MgMnSe2 (space group No. 115) by PBE => arithmetic mean of the Voigt and Reuss shear moduli 14.95 GPa, Young's modulus E in the Hill approximation 40.52 GPa, maximum zone-centre phonon frequency ω_max of the modelled cell 279.5 cm-1, largest atomic spin magnetic moment 4.075 Bohr magnetons, VRH Poisson's ratio 0.355, longitudinal wave speed cL in a polycrystal 4.170 km/s